IrRh6In [P4/mmm], +1.5% uniaxial strain along [001] by r²SCAN => reflectance at 589 nm 77.04 %, refractive index at 589 nm 2.506, extinction coefficient at 589 nm 5.601, refractive index at 193 nm 0.930, extinction coefficient at 193 nm 1.924
Ba2YZrO6 [C2/m], (010)-plane biaxial strain: +1.5% by GGA-PBEsol => reflectance at 589 nm 7.588 %, refractive index at 589 nm 1.758, extinction coefficient at 589 nm 0.055, refractive index at 193 nm 2.510, extinction coefficient at 193 nm 1.116
Mn6BSi2 [P-62m], spins ferromagnetic by GGA-PBEsol (remark: doubtful: two programs disagree under PBEsol) => reflectance at 589 nm 62.03 %, extinction coefficient at 589 nm 3.931
MgVO3 [Cmcm], -3% equibiaxial strain in (010), other strain components zero by GGA-PBEsol => reflectance at 589 nm 9.065 %, refractive index at 589 nm 1.799, extinction coefficient at 589 nm 0.282, refractive index at 193 nm 2.021, extinction coefficient at 193 nm 1.031